Formula  System  Functional  Remark  Surface energy [J/m²]
(110) surface of tetragonal (P42/nmc) Hf0.5Zr0.5O2  indexed on the primitive cell, with water at a chemical potential of -1.5 eV from a free molecule's energy at 0 K, lowest termination found  r2SCAN+rVV10  this method missed its lab check  1.59